Crystal	Space group	Method	Result
tetragonal ZnMnSnO4	P4122	r2SCAN+U	average Bader charge of Zn 1.35 e; average Bader charge of Mn 1.50 e; average Bader charge of Sn 2.53 e; average Bader charge of O -1.34 e
tetragonal Mg3UN4	I4/mmm	r2SCAN	average Bader charge of Mg 1.71 e; average Bader charge of U 2.46 e; average Bader charge of N -1.90 e
orthorhombic Sc2Cr4Ge5	Ibam	r2SCAN	average Bader charge of Sc 1.49 e; average Bader charge of Cr 0.60 e; average Bader charge of Ge -1.08 e
FeRhPt2	Cmmm	r2SCAN	average Bader charge of Fe 0.87 e; average Bader charge of Rh 0.07 e; average Bader charge of Pt -0.47 e
tetragonal Rh2NiSn	I4/mmm	r2SCAN	average Bader charge of Rh -0.51 e; average Bader charge of Ni 0.22 e; average Bader charge of Sn 0.80 e
Sc4P3S	Cmmm	r2SCAN	average Bader charge of Sc 1.71 e; average Bader charge of P -1.78 e; average Bader charge of S -1.47 e
triclinic LiMn2O2(PO4)2	P1	r2SCAN+U	average Bader charge of Li 0.91 e; average Bader charge of Mn 2.12 e; average Bader charge of P 3.89 e; average Bader charge of O -1.29 e
K2Se5	P212121	r2SCAN+rVV10	average Bader charge of K 0.82 e; average Bader charge of Se -0.33 e
AlB2-type gadolinium diboride	-	r2SCAN	average Bader charge of Gd 1.45 e; average Bader charge of B -0.72 e
tetragonal Sr4Mg	I4/m	r2SCAN	average Bader charge of Sr 0.57 e; average Bader charge of Mg -2.30 e
PbIn2O5	Cmcm	r2SCAN	average Bader charge of Pb 2.15 e; average Bader charge of In 1.99 e; average Bader charge of O -1.22 e
Na3Pr2TmSe6	C2/m	r2SCAN+rVV10	average Bader charge of Na 0.86 e; average Bader charge of Pr 1.88 e; average Bader charge of Tm 1.92 e; average Bader charge of Se -1.38 e